First-principles data

According to r²SCAN, GaZn6Au (P-1) has a unscreened plasma energy of free electrons of 7.68 eV, a least unscreened plasma energy over polarisations of 7.41 eV, a lowest plasmon of 12.18 eV, a plasmonic quality −ε1/ε2 at 633 nm of 0.43, a sunlight absorbed by an opaque piece of 24 % and a daylight through a 10 nm film of 13 %.
At the r2SCAN+U level, MgMnO2 (Fd-3m) shows a calculated band gap of 2.74 eV.
At the r²SCAN level, Ba5Ir2O10 (C2221) shows a sizes of spin moments (with spin-orbit coupling, Ir) of 0.49 μB.
At the r²SCAN level, Rh7Zr (Fm-3m) shows a permittivity at 633 nm (ε1) of -23 and a permittivity at 633 nm (ε2) of 23.
At the r2SCAN+U level, PdFe3Cu2O8 (R-3m) shows a bulk over shear modulus of 2.93, a longitudinal sound speed of 6.59 km/s, a transverse sound speed of 3.19 km/s, a mean sound speed of 3.58 km/s, a Debye temperature of 483 K and a minimum lattice thermal conductivity of 1.5 W/(m K).
At the r2SCAN+rVV10 level, Ag2RhBa8 (C2/m) shows an electrons per atom (filled shells, Ba 5p) of 6.0, a band centre from the Fermi level (filled shells, Ba 5p) of -14.45 eV, an electrons per atom (filled shells, Rh 4d) of 9.1, a band centre from the Fermi level (filled shells, Rh 4d) of -2.11 eV, an electrons per atom (filled shells, Ag 4d) of 9.9 and a band centre from the Fermi level (filled shells, Ag 4d) of -4.97 eV.
At the r2SCAN shifted to the HSE06 gap level, ZrPuF7 (P21) shows an onset of direct absorption at 1 per μm of 3.79 eV, a calculated onset above band gap of 0.18 eV, an onset of direct absorption at 10 per μm of 7.18 eV, a direct absorption at 589 nm of 0.00 per μm and an efficiency of an ideal solar cell 0.5 μm thick by direct absorption of 0.4 %.
At the r2SCAN+rVV10 level, LaPS4 (P21/m) shows a bulk modulus of 24 GPa.